DFT results

r2SCAN+rVV10 predicts that the reaction HfCp2Me2 → C12H15Hf* + H* (by C-H scission; HfCp2Me2 = bis(cyclopentadienyl)dimethylhafnium) at a full inhibitor layer of trimethoxy(propyl)silane (bound by Si(nPr)(OMe)3 → SiC6H15O3* + ½ H2; 1.9 per nm²), less one molecule per cell, on bare Ru(0001) slab (1.57 nm² supercell) has an atoms-in-molecules (AIM) charge of the reacting Ru atom at the transition state of 0.05 e, an atoms-in-molecules (AIM) charge of the reacting C atom at the transition state of -0.32 e and an atoms-in-molecules (AIM) charge of the reacting H atom at the transition state of -0.04 e.
rev-vdW-DF2//r2SCAN+rVV10 gives the reaction [C4H10Si]H* + HfCl4 → [C4H10Si]HfCl3* + HCl at a full inhibitor layer of butylsilane (bound by SiH3(nBu) → SiC4H11* + ½ H2; 4.7 per nm²), less one molecule per cell, on bare W(110) slab (1.48 nm² supercell) (remark: not checked against measurements; the reference layer relaxed to a lower form; the top may be a constrained point on the way into the layer) a ΔE_TS (vs. separated reactants) of -0.03 eV.
HSE06-D3(BJ)//r2SCAN+rVV10 gives the reaction MoCl5 → MoCl4* + Cl* at a full inhibitor layer of butanethiol (bound by BuSH + F* → C4H9S* + HF; 4.2 per nm²) on a-HfO2 surface covered with fluorine at 6.7 atoms/nm² (1.19 nm² supercell) (remark: not checked against measurements; one patch of a glass that a learned potential made; the slab has a lower form) a ΔE_rxn (separated reactants → adsorbed products) of -1.90 eV.
transition-state theory on r2SCAN+rVV10 predicts that the reaction O-H* + HfCl4 → O-HfCl3* + HCl at a full inhibitor layer of phenol (bound by phenol + OH* → C6H5O* + H2O; 4.1 per nm²), less one molecule per cell, on amorphous SiO2 with 4.1 OH/nm² (in-plane cell area 1.45 nm², pressure of the gas 10 Pa) (remark: not checked against measurements; one patch of a glass that a learned potential made; the slab has a lower form; with estimated vibrations) has an Arrhenius activation energy of the reaction from the adsorbed state at 250 °C of 1.15 eV, a log10 of the frequency factor for reaction of the adsorbed molecule in s⁻¹ at 250 °C of 11.4, a log10[k(250 °C)/s⁻¹] for the adsorbed precursor state reacting of 0.3, a common logarithm of the rate coefficient for the reverse process (per second) at 250 °C of 7.6 and a log10 of the reactive sticking coefficient at 250 °C of -11.2.
transition-state theory on r2SCAN+rVV10 gives the reaction [C2H6N]* + Mo(cht)(CO)3 → [C2H6N]Mo(cht)(CO)2* + CO (Mo(cht)(CO)3 = tricarbonyl(cycloheptatriene)molybdenum) at a full inhibitor layer of bis(dimethylamino)dimethylsilane (bound by SiMe2(NMe2)2 → SiC4H12N* + C2H6N*; 1.1 per nm²), less one molecule per cell, on TiN (100), bare (in-plane cell area 1.78 nm², pressure of the gas 10 Pa) (remark: not checked against measurements; a spectator ligand has slipped on or left its metal; an unconfirmed saddle; other bonds change too; with estimated vibrations) a log10 of the frequency factor for reaction of the adsorbed molecule in s⁻¹ at 250 °C of 13.1 and a log10[k(250 °C)/s⁻¹] for the adsorbed precursor state reacting of -15.7.